Calculated properties

When Pu2Ni2Sn(100) surface (P4/mbm) (7.0 Å thick) is calculated with PBEsol (remark: not the ground state), the work function Φ is 3.03 eV.
When a (100) film of TaWMo (about 13 Å thick, with Co for the outermost Mo) is calculated with HSE06, the work function Φ is 3.87 eV.
We ran HSE06+D3(BJ) on a free-standing 2D crystal of MoReS3Te (Pmn2_1) (number of layers: 2) (remark: doubtful) and found that its work function Φ is 4.39 eV.
We ran r2SCAN on ScWO4(010) surface (Cmmm) (6.9 Å thick) and found that its work function Φ is 4.46 eV.
We ran PBEsol on a (110) film of YPd2Sn (about 7 Å thick, with Rh for the outermost Pd) and found that its work function Φ is 3.81 eV.
When the (10-10) surface of WCoGe (P-62m) (15.6 Å film) is calculated with PBEsol, the work function Φ is 4.47 eV.
When Sc4PtIn3(110) surface (P4/mmm) (9.1 Å thick) is calculated with BEEF-vdW, the work function Φ is 3.89 eV.
When CaNi4Ge6(001) surface (I-42m) (8.7 Å thick) is calculated with r2SCAN, the work function Φ is 4.52 eV.
When Ti2TaSn(110) surface (P4/mmm) (7.2 Å thick) is calculated with mBEEF, the work function Φ is 4.51 eV.
When MgYAu4Zn2(11-20) surface (R-3m) (11.2 Å thick) is calculated with HSE06, the work function Φ is 4.18 eV.
We ran PBEsol on BaAg2Al2(100) surface (P4/nmm) (4.6 Å thick) and found that its work function Φ is 3.06 eV.
We ran HSEsol on the (001) surface of CrPd3Au (C2/c) (9.0 Å film) (remark: not the ground state) and found that its work function Φ is 4.93 eV.